Calculated properties

formula, method, net atoms-in-molecules (AIM) charge of the adsorbate [e], ΔΦ upon adsorption (1 adsorbate per 1.16 nm²) [eV], highest adsorbate normal-mode frequency (harmonic approximation) [1/cm]
cyclo[CCCHCH(O)CH] adsorbed on Rh(100), rev-vdW-DF2, -0.89, -0.40, 3072